Crystal; Case; Theory; Remark; Result
bare W(110); "reaction [C6H13S]* + HfCl4 → Cl* + [C6H13S]HfCl3 at a full inhibitor layer of hexanethiol (bound by HexSH → C6H13S* + ½ H2; 6.1 per nm²), less one molecule per cell,, 1.48 nm² cell"; r²SCAN+rVV10; "not checked against measurements; from a constrained structure, not a true saddle; the reference layer relaxed to a lower form; the top may be a constrained point on the way into the layer"; transition-state energy (relative to the separated reactants) 1.44 eV
bare Ru(0001); "reaction Hf(NMe2)4 → C8H23HfN4* + H* (by C-H scission; Hf(NMe2)4 = tetrakis(dimethylamido)hafnium) at a full inhibitor layer of C6H6 (bound by C6H6 → C6H6*; 2.5 per nm²), less one molecule per cell,, 1.57 nm² cell"; r²SCAN+rVV10; "not checked against measurements; an unconfirmed saddle; the inhibitors move aside, over an unknown barrier"; "transition-state energy (relative to the separated reactants) -0.36 eV; activation barrier (from the adsorbed state) 0.73 eV; shift of the transition-state energy by the inhibitor (inhibited less uninhibited surface, each at its best site) 3.21 eV"
amorphous Si3N4 with 4.3×10¹⁴ cm⁻² NH2 and 4.3×10¹⁴ cm⁻² NH; "reaction N-H* + Hf(NEtMe)4 → N-Hf(NEtMe)3* + HNEtMe (Hf(NEtMe)4 = tetrakis(ethylmethylamido)hafnium) at a full inhibitor layer of acetylacetone (enol) (bound by Hacac + NH2* → C5H7O2* + NH3; 3.4 per nm²), less one molecule per cell,, simulation cell cross-section 1.16 nm²"; ωB97M-V//r²SCAN+rVV10; "not checked against measurements; from a constrained structure, not a true saddle; its edge-sharing tetrahedra may be unusually reactive; one patch of a glass that a learned potential made; the slab has a lower form"; "transition-state energy (relative to the separated reactants) 1.21 eV; shift of the transition-state energy by the inhibitor (inhibited less uninhibited surface, each at its best site) 2.02 eV"
amorphous SiO2 surface bearing 4.1 OH groups per nm²; "reaction [CHO2]* + Hf(NMe2)4 → NMe2* + [CHO2]Hf(NMe2)3 (Hf(NMe2)4 = tetrakis(dimethylamido)hafnium) at a full inhibitor layer of HCOOH (bound by HCOOH + OH* → CHO2* + H2O; 4.1 per nm²), less one molecule per cell,, simulation cell cross-section 1.45 nm²"; optB88-vdW//r²SCAN+rVV10; "not checked against measurements; a higher saddle may lie on the way; one patch of a glass that a learned potential made; the slab has a lower form"; "transition-state energy (relative to the separated reactants) -0.36 eV; activation barrier (from the adsorbed state) 0.87 eV"
amorphous Al2O3 surface bearing 7.2 OH groups per nm²; "reaction O-[C6H15Si]* + MoO2Cl2 → O-MoOCl2(O[C6H15Si])* at a full inhibitor layer of butyl(dimethylamino)dimethylsilane (bound by SiMe2(nBu)(NMe2) + H* → SiC6H15* + C2H7N; 2.7 per nm²), simulation cell cross-section 1.11 nm²"; rev-vdW-DF2//r²SCAN+rVV10; "not checked against measurements; a higher saddle may lie on the way; an unconfirmed saddle; one patch of a glass that a learned potential made; the slab has a lower form"; "transition-state energy (relative to the separated reactants) 0.91 eV; activation barrier (from the adsorbed state) 1.28 eV"
bare Cu(111) surface; "reaction [C2H5O]* + Hf(NEtMe)4 → NEtMe* + [C2H5O]Hf(NEtMe)3 (Hf(NEtMe)4 = tetrakis(ethylmethylamido)hafnium) at a full inhibitor layer of ethanol (bound by EtOH → C2H5O* + ½ H2; 4.7 per nm²), less one molecule per cell,, simulation cell cross-section 1.48 nm²"; rev-vdW-DF2//r²SCAN+rVV10; not checked against measurements; "transition-state energy (relative to the separated reactants) 0.47 eV; activation barrier (from the adsorbed state) 1.28 eV; reaction energy (from the separated reactants to the adsorbed products) -0.74 eV; reaction energy (from the separated reactants to the separated products) -0.12 eV"
amorphous HfO2 with 6.7 OH per nm²; "reaction O-H* + Hf(NMe2)4 → O-Hf(NMe2)3* + HNMe2 (Hf(NMe2)4 = tetrakis(dimethylamido)hafnium) at a full inhibitor layer of hexafluoroacetylacetone (enol) (bound by Hhfac + OH* → C5HO2F6* + H2O; 2.5 per nm²), 1.19 nm² cell"; HSE06-D3(BJ)//r²SCAN+rVV10; "not checked against measurements; a surface atom is drawn up, over an unknown barrier; an unconfirmed saddle; one patch of a glass that a learned potential made"; "transition-state energy (relative to the separated reactants) 1.88 eV; activation barrier (from the adsorbed state) 2.46 eV; shift of the transition-state energy by the inhibitor (inhibited less uninhibited surface, each at its best site) 3.93 eV"
native copper oxide modeled as Cu2O(100) with 5.6 bridging OH nm⁻²; "reaction [C2H5O]* + HfCl4 → Cl* + [C2H5O]HfCl3 at a full inhibitor layer of ethanol (bound by EtOH + OH* → C2H5O* + H2O; 5.6 per nm²), simulation cell cross-section 1.43 nm²"; optB88-vdW//r²SCAN+rVV10; "not checked against measurements; a higher saddle may lie on the way; an unconfirmed saddle"; "transition-state energy (relative to the separated reactants) 0.47 eV; activation barrier (from the adsorbed state) 0.94 eV"